DFT results

At the r²SCAN level, Sr2Ca2P2O [I4/mmm] shows a P 3p orbital occupancy per atom of 5.0, a phosphorus 3p band centre (filled states only, valence band top at zero) of -1.05 eV, an O 2p orbital occupancy per atom of 5.4 and an oxygen 2p band centre (filled states only, valence band top at zero) of -3.40 eV.
At the r2SCAN+rVV10 level, C16H13FO3S [P-1, #2] shows a S 3p orbital occupancy per atom of 1.7, a sulfur 3p band centre (filled states only, valence band top at zero) of -7.33 eV, a F 2p orbital occupancy per atom of 5.3 and a fluorine 2p band centre (filled states only, valence band top at zero) of -5.78 eV.
At the r²SCAN level, La4CoZn3 [P4/mmm, #123] shows a Zn 3d orbital occupancy per atom of 9.9 and a Zn 3d-band center vs. E_F (occupied states) of -7.18 eV.
According to r²SCAN, Sc2NiAs2 [P6_3mc, #186] has an As 4p orbital occupancy per atom of 4.1 and an As 4p-band center vs. E_F (occupied states) of -3.96 eV.
According to r²SCAN, Sr2Ni4AlGe3 [P-4m2, #115] has a Ge 4p orbital occupancy per atom of 3.3 and a Ge 4p-band center vs. E_F (occupied states) of -3.02 eV.
At the r²SCAN level, YCoGa3 [Pm-3m] shows an Y 4d orbital occupancy per atom of 2.4, an Y 4d-band center vs. E_F (occupied states) of -2.87 eV, a Co 3d orbital occupancy per atom of 7.9, a Co 3d-band center vs. E_F (occupied states) of -1.98 eV, a Ga 4s orbital occupancy per atom of 1.1 and a Ga 4s-band center vs. E_F (occupied states) of -6.79 eV.
According to r²SCAN, ZrTi2Ni2Pd2As4 [Pm, #6] has a Pd 4d orbital occupancy per atom of 9.2, a Pd 4d-band center vs. E_F (occupied states) of -3.75 eV, an As 4s orbital occupancy per atom of 1.6, an As 4s-band center vs. E_F (occupied states) of -12.15 eV, an As 4p orbital occupancy per atom of 3.8 and an As 4p-band center vs. E_F (occupied states) of -4.29 eV.
At the r²SCAN level, Ag3Ge5P6 [I-43m, #217] shows an Ag 4d orbital occupancy per atom of 9.8, a silver 4d band centre (filled states only, valence band top at zero) of -4.42 eV, a Ge 4s orbital occupancy per atom of 1.4, a germanium 4s band centre (filled states only, valence band top at zero) of -9.10 eV, a Ge 4p orbital occupancy per atom of 2.5 and a P 3p orbital occupancy per atom of 3.6.
At the r2SCAN+rVV10 level, C20H10F8O4 [P-1, #2] shows a F 2p orbital occupancy per atom of 5.2 and a fluorine 2p band centre (filled states only, valence band top at zero) of -6.06 eV.
At the r²SCAN level, Yb3Ir3Ga8 [Immm, #71] shows a Ga 4s orbital occupancy per atom of 1.0, a Ga 4s-band center vs. E_F (occupied states) of -7.02 eV, a Ga 4p orbital occupancy per atom of 2.1 and a Ga 4p-band center vs. E_F (occupied states) of -3.52 eV.
At the r²SCAN level, In2Ga3Sn [C2/c, #15] shows an In 5s orbital occupancy per atom of 1.2, an In 5s-band center vs. E_F (occupied states) of -4.62 eV, an In 5p orbital occupancy per atom of 1.6, an In 5p-band center vs. E_F (occupied states) of -4.10 eV, a Ga 4s orbital occupancy per atom of 1.3 and a Ga 4s-band center vs. E_F (occupied states) of -5.48 eV.
According to r2SCAN+rVV10, Y6Ir2Te3Se [C2/m, #12] has a Te 5p orbital occupancy per atom of 4.6, a Te 5p-band center vs. E_F (occupied states) of -3.54 eV, a Se 4p orbital occupancy per atom of 4.7 and a Se 4p-band center vs. E_F (occupied states) of -4.63 eV.
According to r²SCAN, Rh6IrGa [P4/mmm, #123] has a Ga 4p orbital occupancy per atom of 2.2 and a Ga 4p-band center vs. E_F (occupied states) of -4.06 eV.
At the r2SCAN+rVV10 level, C2H3K2O5P [P21/c] shows a P 3p orbital occupancy per atom of 1.3, a phosphorus 3p band centre (filled states only, valence band top at zero) of -4.63 eV, an O 2p orbital occupancy per atom of 4.9 and an oxygen 2p band centre (filled states only, valence band top at zero) of -2.36 eV.
According to r²SCAN, ZrTi3Ni12 [P4/mmm, #123] has a Zr 4d orbital occupancy per atom of 3.3, a Zr 4d-band center vs. E_F (occupied states) of -3.97 eV, a Ti 3d orbital occupancy per atom of 2.9, a Ti 3d-band center vs. E_F (occupied states) of -3.46 eV, a Ni 3d orbital occupancy per atom of 8.8 and a Ni 3d-band center vs. E_F (occupied states) of -2.82 eV.
At the r²SCAN level, Hg2P2O7·2H2O [P-1, #2] shows a Hg 5d orbital occupancy per atom of 9.9, a mercury 5d band centre (filled states only, valence band top at zero) of -4.39 eV, a H 1s orbital occupancy per atom of 0.4, a hydrogen 1s band centre (filled states only, valence band top at zero) of -6.92 eV, a P 3p orbital occupancy per atom of 1.1 and a phosphorus 3p band centre (filled states only, valence band top at zero) of -5.29 eV.
According to r2SCAN+rVV10, TlICl5 [C2/c, #15] has a Tl 6s orbital occupancy per atom of 1.5, a Tl 6s-band center vs. E_F (occupied states) of -4.50 eV, a Tl 6p orbital occupancy per atom of 1.1, an I 5p orbital occupancy per atom of 3.9, a Cl 3p orbital occupancy per atom of 5.3 and a Cl 3p-band center vs. E_F (occupied states) of -2.45 eV.
At the r2SCAN+U level, SrBiMnFeO6 [R3, #146] shows a Bi 6s orbital occupancy per atom of 1.8, a bismuth 6s band centre (filled states only, valence band top at zero) of -8.51 eV, a Bi 6p orbital occupancy per atom of 1.3, a bismuth 6p band centre (filled states only, valence band top at zero) of -3.63 eV, a Mn 3d orbital occupancy per atom of 4.8 and a manganese 3d band centre (filled states only, valence band top at zero) of -4.02 eV.
At the r²SCAN level, Y3RuZn2 [Cmmm, #65] shows an Y 4d orbital occupancy per atom of 2.3, an Y 4d-band center vs. E_F (occupied states) of -1.79 eV, a Ru 4d orbital occupancy per atom of 7.5, a Ru 4d-band center vs. E_F (occupied states) of -1.77 eV, a Zn 3d orbital occupancy per atom of 9.9 and a Zn 3d-band center vs. E_F (occupied states) of -7.21 eV.
According to r2SCAN+U, CrPO4·H2O [C2/c] has a Cr 3d orbital occupancy per atom of 4.0, a chromium 3d band centre (filled states only, valence band top at zero) of -2.68 eV, a H 1s orbital occupancy per atom of 0.4, a hydrogen 1s band centre (filled states only, valence band top at zero) of -8.64 eV, a P 3p orbital occupancy per atom of 1.0 and a phosphorus 3p band centre (filled states only, valence band top at zero) of -5.93 eV.
At the r²SCAN level, Sc4RhPd2 [Cmmm] shows a Sc 3d orbital occupancy per atom of 1.8, a Sc 3d-band center vs. E_F (occupied states) of -2.03 eV, a Rh 4d orbital occupancy per atom of 8.4, a Rh 4d-band center vs. E_F (occupied states) of -2.70 eV, a Pd 4d orbital occupancy per atom of 9.3 and a Pd 4d-band center vs. E_F (occupied states) of -3.90 eV.
According to r²SCAN, Y7Ru2Bi2 [Imm2, #44] has an Y 4d orbital occupancy per atom of 1.9, an Y 4d-band center vs. E_F (occupied states) of -1.66 eV, a Ru 4d orbital occupancy per atom of 7.6, a Ru 4d-band center vs. E_F (occupied states) of -1.74 eV, a Bi 6s orbital occupancy per atom of 1.6 and a Bi 6s-band center vs. E_F (occupied states) of -10.95 eV.
At the r²SCAN level, Hf3Ni4As4 [Pm] shows an As 4p orbital occupancy per atom of 3.8 and an As 4p-band center vs. E_F (occupied states) of -4.61 eV.
At the r2SCAN+U level, CoIrO4 [Cmmm, #65] shows a Co 3d orbital occupancy per atom of 7.1, a Co 3d-band center vs. E_F (occupied states) of -3.31 eV, an Ir 5d orbital occupancy per atom of 6.2, an Ir 5d-band center vs. E_F (occupied states) of -4.67 eV, an O 2p orbital occupancy per atom of 4.9 and an O 2p-band center vs. E_F (occupied states) of -4.24 eV.
According to r2SCAN+rVV10, AgCuZnSiTe4 [I-4, #82] has a Si 3p orbital occupancy per atom of 2.5, a Te 5s orbital occupancy per atom of 1.8, a tellurium 5s band centre (filled states only, valence band top at zero) of -11.81 eV, a Te 5p orbital occupancy per atom of 4.6 and a tellurium 5p band centre (filled states only, valence band top at zero) of -3.29 eV.
At the r2SCAN+rVV10 level, Hg4AsI5 [Cmce, #64] shows a Hg 5d orbital occupancy per atom of 9.9, a mercury 5d band centre (filled states only, valence band top at zero) of -6.29 eV, an As 4s orbital occupancy per atom of 1.8, an arsenic 4s band centre (filled states only, valence band top at zero) of -10.85 eV, an As 4p orbital occupancy per atom of 3.9 and an I 5p orbital occupancy per atom of 5.5.
At the r²SCAN level, YCuSi [P6_3/mmc, #194] shows an Y 4d orbital occupancy per atom of 2.1, an Y 4d-band center vs. E_F (occupied states) of -2.71 eV, a Cu 3d orbital occupancy per atom of 9.7, a Cu 3d-band center vs. E_F (occupied states) of -3.64 eV, a Si 3p orbital occupancy per atom of 3.5 and a Si 3p-band center vs. E_F (occupied states) of -2.64 eV.
At the r²SCAN level, HfNbAs2Te2 [Imm2, #44] shows a Hf 5d orbital occupancy per atom of 3.1, a Hf 5d-band center vs. E_F (occupied states) of -3.39 eV, a Nb 4d orbital occupancy per atom of 4.2, a Nb 4d-band center vs. E_F (occupied states) of -3.17 eV, an As 4s orbital occupancy per atom of 1.7 and an As 4s-band center vs. E_F (occupied states) of -11.24 eV.
At the r2SCAN+U+rVV10 level, Pu2VCl8 [C2/m, #12] shows a Pu 6d orbital occupancy per atom of 1.8, a Pu 5f orbital occupancy per atom of 5.2, a plutonium 5f band centre (filled states only, valence band top at zero) of -0.99 eV, a V 3d orbital occupancy per atom of 3.6, a vanadium 3d band centre (filled states only, valence band top at zero) of -0.95 eV and a Cl 3p orbital occupancy per atom of 5.3.
According to r2SCAN+U, Mg2MnO3 [Immm, #71] has a Mn 3d orbital occupancy per atom of 5.2, a manganese 3d band centre (filled states only, valence band top at zero) of -2.60 eV, an O 2p orbital occupancy per atom of 5.4 and an oxygen 2p band centre (filled states only, valence band top at zero) of -3.83 eV.
According to r²SCAN, Y4RuIr3 [P4/mmm, #123] has an Y 4d orbital occupancy per atom of 2.1, an Y 4d-band center vs. E_F (occupied states) of -2.48 eV, a Ru 4d orbital occupancy per atom of 7.5, a Ru 4d-band center vs. E_F (occupied states) of -1.41 eV, an Ir 5d orbital occupancy per atom of 8.1 and an Ir 5d-band center vs. E_F (occupied states) of -2.46 eV.
According to r²SCAN, CaIrAl2 [Pnma, #62] has an Ir 5d orbital occupancy per atom of 8.3, an Ir 5d-band center vs. E_F (occupied states) of -3.13 eV, an Al 3p orbital occupancy per atom of 2.4 and an Al 3p-band center vs. E_F (occupied states) of -3.26 eV.